Calculated properties

| Formula | Space group | Case | Theory | Remark | Result |
|---|---|---|---|---|---|
| SbSeCl | P2₁/m | 2D slab, 2 layers | PBEsol+D3(BJ) | - | ionization potential (IP) 6.0 eV |
| Mo₄Se₆TeS | P1 | - | rVV10 | - | electronic DOS in a window of about ±0.4 eV centered on the Fermi energy 0.337 states/eV per atom; largest normal-mode wavenumber at the simulation cell's Brillouin-zone center 319.1 cm⁻¹; mixing enthalpy with respect to P-1 Mo₂Se₃Te and P-1 Mo₂Se₃S 2.392 meV atom⁻¹ |
| IrSrGe₃ | I4mm | V_Ir×, 25-atom cell | r2SCAN meta-GGA | - | average nearest-neighbor outward relaxation at the defect site 0.040 Å; maximum displacement of a host atom from its unrelaxed position 0.179 Å |
| Tl4Br3At | Cmmm | - | r2SCAN meta-GGA | - | unit-cell parameter a 9.603 Å; unit-cell parameter b 13.63 Å; c-axis lattice parameter 4.830 Å |
| Zn₂AuLaSi | Imm2 | - | DFT (PBEsol) | - | formation energy from the elements -0.6 eV per atom |
| Ag₃Pt | Pm-3m | Al_Pt, 1 in 8 | vdW-DF2 | - | electronic DOS in a window of about ±0.4 eV centered on the Fermi energy 0.267 states/eV per atom |
| Cr₂MnAg₂S₆ | C2/m | - | r2SCAN meta-GGA | - | average volume per atom 21 Å³/atom |
| AlInPSb | P222₁ | As_Sb, 25% As | HSE06 hybrid DFT | - | calculated widest band gap in the vicinity of the Fermi level 0.885 eV; calculated electronic gap between occupied and empty levels 0.885 eV |
| BaMgLa2O5 | Immm | neutral O vacancy (6-fold site), 45-atom cell | DFT (PBEsol) | doubtful | total magnetic moment per cell 0.250 μ_B; highest spin moment of any atom 0.010 μ_B |
| Hf₃BSe₃ | P2₁/m | - | r2SCAN meta-GGA | - | electronic DOS in a window of about ±0.4 eV centered on the Fermi energy 0.225 states/eV per atom |
| Zn₅PdMg₂ | I4/mmm | Mn_Mg, 1 in 8 | DFT (PBEsol) | - | ΔE_sub 0.4 eV |
| Ni₄LaCaGe₂ | P-6m2 | - | DFT (PBEsol) | - | bulk elastic modulus 90 GPa |